| crystal | space group | case | theory | result |
|---|---|---|---|---|
| WMo3N2 | Imm2 | (010) surface, 6.4 Å film | DFT (PBE) | mean distance to the nearest neighbour 2.081 Å; distance between the film's outermost nuclei 4.550 Å; shortest distance between two atoms 2.012 Å |
| Pb3Sn4GeSe8 | - | atomically thin sheet | DFT (PBE) | mean distance to the nearest neighbour 2.734 Å; height between the outermost atoms 2.833 Å; lattice constant a 8.799 Å; lattice constant b 17.16 Å; mean distance from Ge to its 3 nearest neighbours 2.669 Å; mean distance from Pb to its 3 nearest neighbours 2.927 Å |